Ti3GeO8 [#65]
functional: HSE06
calculated band gap: 3.15 eV

TlPO4 [Cmcm]
functional: r2SCAN
shear modulus: 36 GPa
Young's modulus: 94 GPa

Ag2In2Se3S [#5], aluminum interstitial defect (Al_i)
functional: a hydrogen-like model (on r2SCAN+rVV10's band mass)
remark: a hydrogen-like estimate
defect's donor level, below the conduction-band bottom: 0.01 eV

Cd8SnGe7P16 [#82]
functional: r2SCANh
formation energy: -0.18 eV per atom

AlS [#160], chlorine interstitial defect (Cl_i)
functional: a hydrogen-like model (on r2SCAN+rVV10's band mass)
remark: a hydrogen-like estimate
defect's donor level, below the conduction-band bottom: 0.15 eV
defect's deepest level, from the nearer band edge: 0.15 eV

MgHg2Cd2Te5 [#8]
functional: r2SCAN+rVV10
calculated band gap: 0.77 eV

Si53C [#216]
functional: HSE06
magnetic moment: 0.00 μB per atom

Mo12CrSi23 [P1]
functional: HSE06
calculated band gap: 0.00 eV

Gd2Os [P21/m]
functional: r2SCAN+rVV10
volume: 23.9 Å³ per atom

LiWO2(PO4) [Pna21]
functional: r2SCAN
formation energy: -2.34 eV per atom

Ba3(PO4)2 [R-3m], neutral Ba vacancy, Ba-rich
functional: r2SCAN
formation energy: 9.78 eV

Gd5Pd2Sb [#140]
functional: r2SCAN
bulk modulus: 61 GPa

NdMnO3 [#62]
functional: HSE06
density: 6.82 g/cm³
energy above competing phases: -57 meV/atom

Sc4ZnS2 [Cmcm], face: (0 0 1)
functional: r2SCAN
mean surface energy of the equilibrium shape: 1.07 J/m²
share of the equilibrium shape on its main form of face: 54 %
flatness of the equilibrium shape: 1.016
elongation of the equilibrium shape: 1.14
sphericity of the equilibrium shape: 0.90
formation energy of a 5 nm particle: -1.163 eV per atom

Mg2Ag5Sn [P4/mmm]
functional: r2SCAN+rVV10
volume: 18.0 Å³ per atom

Mn4Co5Ga [#123]
functional: r2SCAN+rVV10
volume: 11.5 Å³ per atom

beta-ZnC2O4
functional: r2SCAN
mean surface energy of the equilibrium shape: 0.32 J/m²
share of the equilibrium shape on its main form of face: 43 %
flatness of the equilibrium shape: 1.03
elongation of the equilibrium shape: 4.08
sphericity of the equilibrium shape: 0.73
formation energy of a 5 nm particle: -1.302 eV per atom

Y5GeTe5 [#12], neutral tellurium vacancy (VTe), under tellurium-rich conditions
functional: r2SCAN+rVV10
formation energy: 4.29 eV

TiRh2Cu [#225], (2 1 0) surface plane
functional: r2SCAN+rVV10
work function: 4.38 eV

BaGa2O4 [#173]
functional: r2SCAN
magnetic moment: 0.00 μB per atom

Ge2SeS [#26], gallium at the germanium position (GaGe)
functional: the study of a defect (r2SCAN+rVV10, against HSE06's band edges)
defect's formation energy in mid-gap, under the growth that favours it: 0.92 eV

Sr2CdIn3 [#8]
functional: r2SCAN+rVV10
calculated band gap: 0.00 eV

ZrMnGe [#189]
functional: r2SCAN
bulk modulus: 119 GPa

LuW7S16 [#160]
functional: HSE06+D3
remark: the magnetic order is undecided
magnetic moment: 0.00 μB per atom

Ir2SnSb [#26]
functional: r2SCAN+rVV10
calculated band gap: 0.00 eV

CaCuF4 [I4/mcm], ion: F, by: vacancy, directions: 1
functional: HSE06 (on a learned potential's structures, which DFT didn't relax again where its forces were small, with any size correction from that potential's own relaxations, and in HSE06's lattice)
migration barrier for F by vacancies along the easiest path, by HSE06: 0.228 eV

CsAgO [#139]
functional: HSE06
calculated band gap: 2.76 eV

Ba5In4Bi5 [P4nc]
functional: r2SCAN+rVV10
formation energy: -0.85 eV per atom

ZnAlON [#29]
functional: r2SCAN+rVV10
density: 4.64 g/cm³
energy above competing phases: 9 meV/atom
cohesive energy: 4.99 eV/atom

Pb2HgO2F2 [#12]
functional: HSE06+D3
calculated band gap: 3.68 eV

Re4As5S4 [#216]
functional: r2SCAN
formation energy: -0.40 eV per atom

Cu2VO3(PO4) [#8], (0 2 1) surface plane
functional: r2SCAN+U+rVV10
remark: may be polar
surface energy: 0.79 J/m²